BN (F-43m) was studied in SevenNet-0 (machine-learned potential), where its Vickers hardness (empirical estimate) equals 35.92 GPa, its longitudinal speed of sound in a polycrystal equals 14.10 km/s, its transverse speed of sound in a polycrystal equals 8.272 km/s and its elastic Debye temperature equals 1509 K. When it is measured, the Knoop hardness is 5000 kgf/mm² (cubic, approximate), the longitudinal speed of sound is 16365 m/s (cubic, polycrystal, sintered single-phase compact), the transverse speed of sound is 10780 m/s (zinc blende, average calculated from measured elastic moduli) and the Debye temperature is 1700 K (zincblende).

zinc-blende gallium antimonide was studied in PET-OMAD-S (machine-learned potential), where its Vickers hardness (empirical estimate) equals 3.973 GPa, its longitudinal speed of sound in a polycrystal equals 3.861 km/s, its transverse speed of sound in a polycrystal equals 2.172 km/s and its elastic Debye temperature equals 235.5 K. As measured, it has a Knoop hardness of 4.39 GPa (single crystal), a longitudinal speed of sound of 4.3 km/s, a transverse speed of sound of 2.52 km/s and a Debye temperature of 265 K.

Within PET-OMAD-S (machine-learned potential), GaAl3As4 (P-43m) is found to have a Vickers hardness (empirical estimate) of 5.529 GPa, a longitudinal speed of sound in a polycrystal of 5.308 km/s, a transverse speed of sound in a polycrystal of 2.994 km/s and an elastic Debye temperature of 349.2 K.

Within DFT-PBEsol, In3GaP4 (P-43m) is found to have a Vickers hardness (empirical estimate) of 5.475 GPa, a longitudinal speed of sound in a polycrystal of 5.054 km/s, a transverse speed of sound in a polycrystal of 2.790 km/s and an elastic Debye temperature of 321.0 K.

Within DFT-PBEsol, B₄PN₃ (P-43m, No. 215) is found to have a Vickers hardness (empirical estimate) of 40.26 GPa, a longitudinal speed of sound in a polycrystal of 13.93 km/s, a transverse speed of sound in a polycrystal of 8.966 km/s and an elastic Debye temperature of 1513 K.

zinc-blende Sn₀.₅Ge₀.₅ was studied in PET-OMAD-S (machine-learned potential), where its Vickers hardness (empirical estimate) equals 3.773 GPa, its longitudinal speed of sound in a polycrystal equals 3.847 km/s, its transverse speed of sound in a polycrystal equals 2.118 km/s and its elastic Debye temperature equals 230.0 K.

Within PET-OMAD-S (machine-learned potential), zinc-blende indium(III) antimonide is found to have a Vickers hardness (empirical estimate) of 3.530 GPa, a longitudinal speed of sound in a polycrystal of 3.750 km/s, a transverse speed of sound in a polycrystal of 2.029 km/s and an elastic Debye temperature of 206.9 K. Experiment gives InSb (F-43m) a microindentation hardness of 225 kgf/mm², a longitudinal speed of sound of 3.8 km/s, a transverse speed of sound of 1.91 km/s (293 K) and a Debye temperature of 207 K.

GaB₃P₄ (P-43m, No. 215) was studied in DFT-PBE, where its Vickers hardness (empirical estimate) equals 16.09 GPa, its longitudinal speed of sound in a polycrystal equals 9.025 km/s, its transverse speed of sound in a polycrystal equals 5.633 km/s and its elastic Debye temperature equals 767.1 K.